First-principles data

## rutile TiO<sub>2</sub> codoped with 1 Bi_Ti and 1 F_O per 16 f.u., lowest arrangement found, stress-free, space group Fmm2, the ideal rutile cell's axes a ≤ b, single domain at 0 K and fixed strain
LDA results
remark: the same calculation in r2SCAN+rVV10 missed its lab check; the rutile cell can't hold a distortion that may lower it; functionals disagree on whether it's polar; the cell is polar, so this may be a frozen ferroelectric's response; undoped rutile TiO2 comes out much too soft
permittivity between fields of ±1 MV/cm (along c): 274
polarization induced by 1 MV/cm (along c): 24.18 μC/cm²
energy density stored at 1 MV/cm (along c): 9.93 J/cm³